Calculated properties

compound & system & method & remark & Ni 2p3/2 binding energy (referenced to the Fermi level, calibrated to one measured line) [eV] \\
\hline
clean NiSi(010) surface (indexed in Pnma with b as the shortest axis) & surface Ni atom (bonded to H and 4 Si, and to C and B of the adsorbate; 0.2 Å above the adsorbate-free surface's top heavy atom) beside intact adsorbed BMe3, adsorbate coverage of 0.89 per nm² & RPBE ΔSCF on r2SCAN+rVV10 geometries & its lab check passed, but had no case like this; the thin slab distorts; the surface is metastable, as it has a lower form; its calibration, in a metal, may not carry over & 853.11 \\